The recoil ejection of Cl from the surface of dimerized Si(100) (2×1) carrying 1.7 Cl atoms/nm² on former H sites of an adlayer of one H per dimer atom (Cl knocked outward at 0° to the surface normal, no atom higher, 1 Cl-Si bond to the substrate, 1.18 nm² supercell at 0 K) was studied in r2SCAN molecular dynamics (remark: not checked against measurements), where its outward kinetic energy left to the Cl once it has escaped (estimated after a recoil of 5.013 eV) equals 0.13 eV and its outward kinetic energy left to the Cl once it has escaped (estimated after a recoil of 6.092 eV) equals 1.44 eV.